DFT results

Task: estimate the PBEsol on HSE06 geometries result for the Lu_Hf–Zr_Hf pair in baddeleyite-type HfO2 (charge +1, spin 1, about C1 symmetry, nucleus: O with 1 Zr at 2.07 Å, 1 Hf at 2.10 Å, 1 O at 2.34 Å and 1 Lu at 2.43 Å, 2.95 Å from the atom with the most spin).
Answer: isotropic ¹⁷O hyperfine coupling a -13.8 MHz, axial ¹⁷O hyperfine coupling b (A∥ = a + 2b) -29.3 MHz, quadrupole coupling eQVzz/h of ¹⁷O -6.38 MHz and net spin on the atom (in its Voronoi cell) 0.407 electrons